crystal	space group	case	theory	remark	result
gas-phase conversion of SiCl(CH3)3 to Si(CH3)3(OCH3) via protonolysis by CH3OH with release of HCl	-	-	transition-state theory with Eckart tunneling on ωB97M-V//ωB97X-D3(BJ)	this method missed its lab check on rates	log₁₀ reaction probability per collision (100 °C, high-pressure limit) -18.4; log₁₀ reaction probability per collision (200 °C, high-pressure limit) -15.6; log₁₀ reaction probability per collision (300 °C, high-pressure limit) -13.9; log₁₀ reaction probability per collision (400 °C, high-pressure limit) -12.6
gas-phase Cl atom loss from PtCl⁺ to form Pt⁺	-	-	ωB97M-V//ωB97X-D3(BJ)	not checked against measurements; includes a large, rough spin-orbit shift	dissociation energy at 0 K 2.50 eV
amorphous InGaZnO_x (In/Ga/Zn molar ratio 1/4/1)	-	O atom (bonded to 1 Ga and 2 Zn at 1.82 to 2.02 Å), defect-free, quenched sample 2	r²SCAN	such values missed their lab check; a learned potential made the glass	¹⁷O QCC (C_Q) 4.38 MHz; quadrupolar asymmetry parameter ηQ 0.13
an O vacancy near the interface of monoclinic ZrO2(001) on amorphous SiO2	-	5.9 Å into the monoclinic ZrO2 from interface 1, at a site bonded to 3 Zr	HSE06	one site in one model	net spin magnetic moment in charge state -2 0.00 μB; smallest Zr-Zr interatomic distance across the vacant site (charge state -2) 3.22 Å
bare Rh(111)	-	C atom (in C10H10Co2O4; bonded to O and Co, and to Rh of the surface) of reacted dicobalt hexacarbonyl tert-butylacetylene (split into C10H10Co2O4 (on Rh) and 2 × CO (on Rh)), coverage 1.01 per nm²	r²SCAN+rVV10	other products may be lower	d(C–O) 1.17 Å; d(C–Co) 1.85 Å; d(C–Rh_surf) 2.01 Å; vertical distance above the highest heavy atom of the adsorbate-free surface 2.1 Å
low-density a-InGaZnO4 (ρ = 5.24 g/cm³)	-	Zn atom (bonded to 3 O; to 4 O without the defect; 2.99 Å from the defect) at an O vacancy holding one H (charge -1; as H on metal; the missing O was bonded to 2 Ga and 1 Zn; nearest metals Ga at 1.7 Å, Ga at 1.8 Å, Zn at 3.1 Å, Zn at 3.3 Å and In at 3.4 Å)	r²SCAN	such values missed their lab check; a learned potential made the glass; metals trap two of the electrons, and in HSE06 such forms are almost never as stable as charge +1	zinc-67 quadrupolar coupling C_Q 55.5 MHz; quadrupolar asymmetry parameter ηQ 0.20
β-Si3N4(0001) with mixed NH2 (6.0 per nm²) and NH (6.0 per nm²) termination	-	reaction N-H* + Hf(NEt2)4 → N-Hf(NEt2)3* + HNEt2 (first ligand exchange), 1.50 nm² cell	r²SCAN+rVV10	-	transition-state interatomic distance of the H–N bond made in the reaction 1.26 Å; transition-state interatomic distance of the Hf–N bond made in the reaction 2.47 Å; R(N-H) in the transition-state geometry, bond broken 1.35 Å; R(Hf-N) in the transition-state geometry, bond broken 2.28 Å; lower bound on the size of the imaginary frequency along the reaction coordinate at the TS 1049 cm-1
gas-phase dissociation AlHMeCl → AlHCl + CH3	-	-	PBE0-D3(BJ)//ωB97X-D3(BJ)	not checked against measurements	bond dissociation energy at 0 K 3.38 eV
an isolated pair of neutral H and La atoms	-	lowest electronic state found, head-on collision, by centre-of-mass energy	scalar-relativistic MP2	not checked against measurements	distance of closest approach at 1000 eV 0.2166 Å
monoclinic hafnium(IV) oxide	No. 14	Mg_{Hf}, charge -2	PBEsol	-	Mg self-force constant along the softest principal axis 6.4 eV/Å²; on-site force constant of Mg along the intermediate principal axis 7.9 eV/Å²; on-site IFC of Mg (stiffest axis) 9.1 eV/Å²
Tl-doped Σ7 (321)[-111] symmetric tilt grain boundary in fcc Au	-	substituting for Au 0.6 Å from the boundary plane, one solute atom per 0.95 nm²	r²SCAN	this method missed its lab check	solute binding energy relative to a substitutional site in bulk Au, negative if bound -0.35 eV
gallium mononitride	-	Ca_{Ga}, charge -1, no free-carrier scattering, 1e20 defects/cm³, 300 K, relaxation-time approximation	r²SCAN + T-matrix and Boltzmann transport	this method missed its lab check on dopants that give free carriers; the defect's scattering is probably a little low	phonon frequency f_50 at 50% of the accumulated κph 2.5 THz; phonon mean free path at 50% cumulative thermal conductivity 320 nm
hydrogen-terminated Si(001)-2×1 surface, in-plane strain +3.0% (positive = tensile)	-	reaction Si2H6(g) + H* → SiH3* + SiH4(g) (exchange with a surface group; the molecule's Si atom gives one of its own H atoms to the leaving group, and takes the surface's) at a surface Si atom, 2.51 nm² cell	r²SCAN+rVV10	-	lower bound on the size of the imaginary frequency along the reaction coordinate at the TS 63 cm-1
conversion of NH3 and Si(OH)(NH2)2(NHSiH3) to SiH3(NH2) and Si(OH)(NH2)3 in an aqueous medium	-	undissociated molecules at 1 mol/L in pure water, no explicit solvent	PBE0-D3(BJ)/SMD//B3LYP-D4	checked against only a few measurements	ΔG at 25 °C 11.1 kJ/mol
scission of surface-bound CH3CO into surface-bound CH3 and CO on Mo(110)	-	-	harmonic transition-state theory on r²SCAN+rVV10//rev-vdW-DF2	the same calculation in rev-vdW-DF2 missed its lab check on barriers	log10(k1/s⁻¹), forward step, T = 200 °C -1.1; log10(k1/s⁻¹), forward step, T = 300 °C 1.5; log10(k1/s⁻¹), forward step, T = 400 °C 3.3; log10 kb (s⁻¹ per site, unit coverages) at 300 °C -0.6
aluminum monophosphide	No. 216	extrinsic Frank partial, Burgers vector 1/3⟨111⟩, line along ⟨110⟩, fault plane (111), lowest core structure found, dipole array with cores 19 Å apart	HSE06 on r²SCAN geometries	this method missed its lab check	E_HOMO − E_VBM(bulk) over both dislocation cores, with bulk Eg = 2.28 eV 1.25 eV; lowest unoccupied state above the bulk valence band maximum, over both dislocation cores, for a bulk band gap of 2.28 eV 1.75 eV
In3AlAs4	P-43m	interstitial Si, an ordered alloy	G0W0@r²SCAN + r²SCAN+rVV10 relaxation energies	a lower state may be missing; spin-orbit coupling matters here, and is left out; not converged with the cell's size; not checked against measurements	(2+/0) thermodynamic transition level above the valence band edge 1.01 eV
aqueous half-reaction [Cu(NH3)(H2O)4]²⁺ + e⁻ ⇌ [Cu(NH3)(H2O)2]⁺ + 2 H2O	-	-	ωB97M-V/SMD//B3LYP-D4 with no outer waters and a literature proton hydration energy	this method missed its lab check; the method's mean absolute error on like measurements is 0.49 V	E°_red (vs. SHE) 0.84 V
hydrogen-free a-SiOC containing 9 at.% carbon (Si42C10O64 cell)	-	one CO molecule, at one cell's bottleneck, in a ring of 9 Si and 9 O atoms, centred 2.43 Å from the nearest atom of the undisturbed glass, closest contact C to O 2.55 Å	r²SCAN+rVV10	the glass is a bond-switching model; for the intact gas, which may also react with the glass	distance covered in the barrier-crossing hop 2.4 Å; maximum displacement of any glass atom between the initial and final states of the hop 0.2 Å; Em of that single hop from its higher-energy site (coarser settings) 0.01 eV; hopping barrier for that one jump from its deeper minimum, using coarser settings 0.36 eV
polar orthorhombic (Pca21) Hf0.5Zr0.5O2 with Sc on 18.8% of the cation sites and compensating vacancies on 4.69% of the O sites	-	stress-free, one quasi-random Hf13Zr13Sc6O61 cell	r²SCAN	not checked against measurements; the polar phase is strongly distorted; a more distorted form of the stress-free polar phase is lower	lattice parameter a 5.194 Å; cell length b 5.064 Å; lattice constant c 5.089 Å
beta-Ga2O3	C2/m	Cu on Ga's site, charge +1, spin 3/2, on the Ga site with 6 O at a mean 2.00 Å, about Cs symmetry, nucleus: O with 3 Ga at 1.89 to 2.04 Å, 3.24 Å from the atom with the most spin	PBEsol on HSE06 geometries	not a gapped ground state in this method	isotropic ¹⁷O hyperfine constant A_iso -11.8 MHz; axial component of the ¹⁷O hyperfine tensor, (A∥ − A_iso)/2 -16.1 MHz; ¹⁷O quadrupole coupling constant -0.45 MHz; Voronoi spin population of the atom 0.301 electrons
isolated Zr⁰–Bi⁰ atom pair	-	lowest electronic state found, relative to the separate atoms	scalar-relativistic LDA	not checked against measurements	interaction potential at an internuclear distance of 0.35 Å 11090.8 eV; interaction potential at an internuclear distance of 0.4 Å 7632.5 eV; interaction potential at an internuclear distance of 0.45 Å 5345.0 eV; interaction potential at an internuclear distance of 0.5 Å 3834.2 eV; interaction potential at an internuclear distance of 0.6 Å 2122.0 eV; interaction potential at an internuclear distance of 0.7 Å 1247.1 eV
ZB AlN containing 16.7% calcium and 8.33% vanadium (cation basis)	-	stress-free, one quasi-random Al36Ca8V4N48 cell	LDA	not checked against measurements	lattice parameter a 4.478 Å
RuH(PF3)2 adsorbed on Ru/Si-terminated CsCl-type RuSi(110)	-	-	rev-vdW-DF2	-	total net Bader charge summed over the adsorbate atoms -0.56 e; ΔΦ_ads at an area of 0.97 nm² per adsorbate 0.31 eV; highest harmonic wavenumber of the adsorbate 1263 cm-1
amorphous InGaZnO_x (In/Ga/Zn molar ratio 2/1/1)	-	In atom (bonded to 6 O; 3.76 Å from the defect) at interstitial H (charge +1; as a hydroxyl; nearest metals Zn at 2.5 Å, Ga at 2.5 Å, In at 2.6 Å, Ga at 2.7 Å and In at 2.8 Å)	LAK on r²SCAN geometries	such values missed their lab check, which had only other elements; a learned potential made the glass	¹¹⁵In nuclear quadrupole coupling constant (C_Q) -107 MHz
amorphous InGaZnO_x (In/Ga/Zn molar ratio 3/2/1)	-	O atom (neighbours Zn at 2.01 Å (which has 4 O), In at 2.14 Å (6 O), In at 2.16 Å (5 O), Ga at 2.32 Å (4 O); 2.41 Å from the defect) at an O vacancy (charge +1; the missing O was bonded to 1 In, 1 Ga and 2 Zn; nearest metals Ga at 1.9 Å, Zn at 2.2 Å, Zn at 2.2 Å, In at 2.4 Å and In at 3.5 Å)	r²SCAN	a learned potential made the glass; it may ionize in a larger cell; this form is never the stable one in HSE06	s-channel spin population in the atom's projector augmented-wave sphere 0.009 electrons; p-electron spin moment of the atom within its PAW sphere 0.084 electrons
clean Ru(0001)	-	RuO4 adsorbed on a full inhibitor layer of 2,2,6,6-tetramethyl-3,5-heptanedione (enol) (bound by Hthd → C11H19O2* + ½ H2; 1.9 per nm²), less one molecule per cell,, 1.57 nm² cell	optB88-vdW//r²SCAN+rVV10	not checked against measurements; the adsorbed precursor has a lower state, perhaps behind a barrier	ΔE_ads for the molecularly adsorbed state (negative = stable) -4.53 eV
substitutional Cl on the S site in freestanding 1T-PtS2 monolayer	-	-	HSE06	a hybrid suits the metal reservoir poorly; not checked against measurements	neutral formation energy from Cl2 gas and α-S 0.67 eV
gaseous ZnCl(OCH2CF3)	-	name: chloro(2,2,2-trifluoroethoxo)zinc	ωB97X-D3(BJ)	-	r(Zn-Cl) 2.083 Å; r(Zn-O) 1.791 Å; angle Cl-Zn-O 172 °
the gas-phase dissociation Ta(NtBu)Br2⁺ → Ta(NtBu)Br⁺ + Br	-	-	ωB97M-V//ωB97X-D3(BJ)	not checked against measurements	dissociation energy at 0 K 3.85 eV
an O vacancy with added H and F near the interface of amorphous SiO2 on amorphous InGaZnO4	-	1.3 Å into the amorphous InGaZnO4 from interface 1	HISS	one site in one model; a lower structure may be missing; not checked against measurements	ΔE of passivation exchanging atoms with molecular H2 and F2 (negative means exothermic), EF = midgap of amorphous InGaZnO4 -5.18 eV; passivation reaction energy (negative if exothermic) from HF (Fermi level at mid-gap of amorphous InGaZnO4) -2.14 eV
polar orthorhombic (Pca21) ZrO2 with Se on 6.25% of the anion sites	-	stress-free, Zr32O60Se4 cell	HSE06	not checked against measurements	lattice parameter a 5.342 Å; cell length b 5.133 Å; lattice constant c 5.190 Å